DFT results

crystal, symmetry, case, theory, remark, result, measured
orthorhombic BaZn2AlGe, "Imm2, No. 44", -, vdW-DF-C09, doubtful: it includes the strain energy of another functional's geometry, formation energy -0.4 eV/atom, -
Ca4Cu4As2BiSb, Imm2, -, SCAN+rVV10, -, density of states within about 0.4 eV of the Fermi level 0.230 states/eV per atom, -
trigonal LaTiTaO6, "P-31c, No. 163", -, HSE06+BSE, doubtful, binding energy of the lowest direct exciton 0.820 eV; energy of the lowest bright exciton 4.438 eV; refractive index at 589 nm with excitons 2.237, -
tetragonal Co2B, "I4/mcm, No. 140", +0.8% (001) biaxial strain, optB88-vdW, -, net magnetic moment 0.6 μB/atom, "unstrained Co2B (Al2Cu type, I4/mcm): saturation moment per atom 0.507 μB (bulk magnetic measurements)"
tetragonal ordered W0.5Mo0.5Ru, "I4/mmm, No. 139", -, PBEsol, -, bulk modulus 317 GPa, -
Nb2ZnC, P63/mmc, +1% biaxial strain in the (10-10) plane, HSE06, -, lowest optical phonon at the zone centre (negative if imaginary) 67.23 cm⁻¹, -
LuMo5, P4/mmm, -, LDA+U+SOC, -, density of states within about 0.2 eV of the Fermi level 0.747 states/eV per atom, -
cubic Rb2TaMnF6, "Fm-3m, No. 225", -, PBEsol+SOC, -, "density of states within about 0.2 eV of the Fermi level 0.332 states/eV per atom; largest spin moment on one atom 4.374 μB; largest orbital moment on one atom, in size 0.314 μB", -
monoclinic ordered GaAs0.2Sb0.8, "Cm, No. 8", -, LDA, doubtful: the gap is so narrow that the bands may be crossed or inverted, calculated smallest direct gap 0.038 eV, "GaAs0.2Sb0.8 (alloy, F-43m): band gap 0.68 eV (polycrystal, 300 K, optical)"
Pt2Pd2Zn, Immm, -, HSE06, -, volume 15 Å³/atom, -
tetragonal ordered Hf0.5Zr1.5Pd, "P4mm, No. 99", -, TM, -, volume 20 Å³/atom, -
orthorhombic Rb3NaCuI5, "Imm2, No. 44", -, HSE06, doubtful: the cell and its end members may not have kept one structure, energy of mixing from Rb3Na2I5 and Rb3Cu2I5 in the Immm structure 19.51 meV/atom, -
matlockite-type SrFI, -, -, r2SCAN, without LO-TO splitting, highest zone-center phonon frequency 297 cm-1, -
trigonal HfZr2SSe5, "P3m1, No. 156", -, r2SCAN+D3(BJ), -, formation energy -1.6 eV/atom, -
tetragonal TaPb2CGe2, "I-4m2, No. 119", -, HSE06, without LO-TO splitting, highest zone-center phonon frequency 519 cm-1, -
triclinic CsMgBeF5, "P1, No. 1", -, PBEsol, -, elastic Debye temperature 193.4 K, -
rhombohedral ordered Cd0.75Zn0.25Se0.25Te0.75, "R3m, No. 160", -2.25% (10-10) biaxial strain, LDA, -, calculated band gap 0.2 eV, -
orthorhombic WSi2C3, "Imm2, No. 44", uniaxial [001] strain of -0.75%, BEEF-vdW, -, "density of states within about 0.2 eV of the Fermi level 0.444 states/eV per atom; energy relative to the unstrained cell 0.469 meV/atom; uniaxial stress, positive in tension -1.709 GPa", -
MgY2Rh2, Immm, -, PBEsol, -, density of states within about 0.2 eV of the Fermi level 0.535 states/eV per atom, -
orthorhombic MgGeP2, "Pna2_1, No. 33", -, r2SCAN, -, static dielectric constant 10, -
orthorhombic ordered InP0.5Sb0.5, "Pmn2_1, No. 31", -, mBJ, doubtful: the gap is so narrow that the bands may be inverted, mean electron effective mass 0.05 m_e, -
Sr4TeSe3, R-3m, -, PBEsol, -, lowest optical phonon at the zone centre (negative if imaginary) 57.19 cm⁻¹; mean electronic relative permittivity 5.659; long-wavelength refractive index (mean over directions) 2.379; birefringence (extraordinary less ordinary index) -0.010, -
Ta2NbV3Mn6, Cmmm, -, AM05, doubtful: it includes the strain energy of another functional's geometry, energy of mixing from NbVMn2 and TaVMn2 in the P4/mmm structure 0.381 meV/atom, -
orthorhombic Sc2HfN3, "Immm, No. 71", -, r2SCAN+SOC, -, volume 11 Å³/atom, -